formula; case; theory; result
gaseous Si(O)MeF; name: fluoro(methyl)oxosilicon; ωB97M-V without VV10//ωB97X-D3(BJ); permanent dipole moment (PDM) 4.44 D
gaseous Rh(cyclo[C(CH2CH2)CHCHCHCH])(chd); chd: 1,3-cyclohexadiene; ωB97X-D3(BJ); electric dipole magnitude 0.27 D
gaseous TeH(SiH3); name: hydrido(silyl)tellurium; ωB97M-V without VV10//ωB97X-D3(BJ); permanent dipole moment (PDM) 0.57 D
titanium–iron neutral-atom pair in isolation; lowest state found, a positive value means Fe is the positive end of the dipole; scalar-relativistic r2SCAN; "electric dipole moment μ(r = 1.1 Å) -2.30 D; electric dipole moment μ(r = 1.2 Å) -2.10 D; electric dipole moment μ(r = 1.3 Å) -1.75 D; electric dipole moment μ(r = 1.4 Å) -1.65 D; electric dipole moment μ(r = 1.5 Å) -1.65 D"
gaseous MnMe(CO)4; name: tetracarbonyl(methyl)manganese; ωB97M-V without VV10//ωB97X-D3(BJ); permanent dipole moment (PDM) 1.23 D
gaseous InMe2(OSiH3); name: dimethyl(siloxo)indium; ωB97M-V without VV10//ωB97X-D3(BJ); permanent dipole moment (PDM) 3.49 D
gaseous Sn(OH)4; -; PBE0-D3(BJ); "dipole moment of the molecule, μ 0.01 D; HOMO energy, E_HOMO -9.19 eV; computed E_gap (HOMO-LUMO) 7.34 eV; E_ZPVE 139.0 kJ mol⁻¹; S°(298 K) 380 J/(mol K); harmonic IR peak position of the most intense band 3898 cm⁻¹"
gaseous AlH2(OH); -; PBE0-D3(BJ); "dipole moment of the molecule, μ 1.20 D; HOMO energy, E_HOMO -8.39 eV; computed E_gap (HOMO-LUMO) 7.33 eV; E_ZPVE 69.9 kJ mol⁻¹; S°(298 K) 253 J/(mol K); harmonic IR peak position of the most intense band 617 cm⁻¹"
gaseous InEt2Cl; name: chlorodiethylindium; ωB97M-V without VV10//ωB97X-D3(BJ); permanent dipole moment (PDM) 3.72 D
gaseous Cu(iPrCp); -; PBE0-D3(BJ); "dipole moment of the molecule, μ 2.04 D; HOMO energy, E_HOMO -5.47 eV; computed E_gap (HOMO-LUMO) 3.36 eV; E_ZPVE 438.1 kJ mol⁻¹; S°(298 K) 406 J/(mol K); harmonic IR peak position of the most intense band 769 cm⁻¹"
gaseous Lu(C5H5)3; from the crystal with space group P212121, 4 formula units per primitive cell, hypothetical packing copied from the Yb analogue; rev-vdW-DF2; "magnitude of the molecular dipole 0.04 D; lowest ω_harm 51 cm⁻¹; average lutetium–carbon bond length 2.629 Å"
gaseous Al(iPr-amd)(CH3)2; iPr-amd: N,N'-diisopropylacetamidinate; PBE0-D3(BJ); "static dipole moment 3.86 D; HOMO eigenvalue -6.17 eV; computed ΔE_HOMO-LUMO 5.78 eV; zero-point energy, E_ZPE 829.9 kJ mol⁻¹; S°(298 K) 579 J/(mol K)"
gaseous MoO(OH)2I2; -; ωB97X-D3(BJ); electric dipole magnitude 1.99 D
gaseous ZnMe(OSiH3); -; PBE0-D3(BJ); "dipole moment of the molecule, μ 2.42 D; HOMO energy, E_HOMO -8.08 eV; computed E_gap (HOMO-LUMO) 7.33 eV; E_ZPVE 169.6 kJ mol⁻¹; S°(298 K) 369 J/(mol K); harmonic IR peak position of the most intense band 1058 cm⁻¹"
gaseous SiH2IOC(CH3)(CHC(CH3)(O)); -; ωB97X-D3(BJ); electric dipole magnitude 8.19 D
gaseous PtCl2(CO)2; -; ωB97X-D3(BJ); electric dipole magnitude 5.68 D
gaseous Al(SiF3)F2; -; ωB97X-D3(BJ); electric dipole magnitude 0.33 D
gallium–osmium neutral-atom pair in isolation; lowest state found, a positive value means Os is the positive end of the dipole; scalar-relativistic r2SCAN; "electric dipole moment μ(r = 1.4 Å) -0.04 D; electric dipole moment μ(r = 1.5 Å) 0.08 D; electric dipole moment μ(r = 1.6 Å) 0.13 D; electric dipole moment μ(r = 1.8 Å) 0.11 D; electric dipole moment μ(r = 2 Å) 1.40 D; electric dipole moment μ(r = 2.2 Å) 0.71 D"
hydrogen–gold neutral-atom pair in isolation; lowest state found, a positive value means Au is the positive end of the dipole; scalar-relativistic r2SCAN; "electric dipole moment μ(r = 0.07 Å) 0.14 D; electric dipole moment μ(r = 0.1 Å) 0.14 D; electric dipole moment μ(r = 0.125 Å) 0.15 D; electric dipole moment μ(r = 0.15 Å) 0.17 D; electric dipole moment μ(r = 0.2 Å) 0.20 D; electric dipole moment μ(r = 0.25 Å) 0.26 D"
gaseous In(CH3); -; ωB97X-D3(BJ); electric dipole magnitude 0.13 D
gaseous SiH3Br; -; PBE0-D3(BJ); "dipole moment of the molecule, μ 1.25 D; HOMO energy, E_HOMO -8.46 eV; computed E_gap (HOMO-LUMO) 7.80 eV; E_ZPVE 67.2 kJ mol⁻¹; S°(298 K) 263 J/(mol K); harmonic IR peak position of the most intense band 921 cm⁻¹"
gaseous ZrCp2(OiPr)2; -; PBE0-D3(BJ); "dipole moment of the molecule, μ 0.47 D; HOMO energy, E_HOMO -6.33 eV; computed E_gap (HOMO-LUMO) 6.06 eV; E_ZPVE 957.0 kJ mol⁻¹; S°(298 K) 629 J/(mol K); harmonic IR peak position of the most intense band 812 cm⁻¹"
magnesium–zinc neutral-atom pair in isolation; lowest state found, a positive value means Zn is the positive end of the dipole; scalar-relativistic r2SCAN; electric dipole moment μ(r = 3 Å) -0.09 D
carbon–magnesium neutral-atom pair in isolation; lowest state found, a positive value means Mg is the positive end of the dipole; scalar-relativistic r2SCAN; "electric dipole moment μ(r = 0.7 Å) 1.13 D; electric dipole moment μ(r = 0.8 Å) 6.43 D; electric dipole moment μ(r = 0.9 Å) 6.49 D; electric dipole moment μ(r = 1 Å) 6.49 D; electric dipole moment μ(r = 1.1 Å) 1.78 D; electric dipole moment μ(r = 1.2 Å) 2.50 D"